With rigid-ion Morse (force field), we obtain for SnGe3O8 (P2) a formation energy referenced to the Pbcn phases of SnO<sub>2</sub> and GeO<sub>2</sub> of 16.38 meV per atom.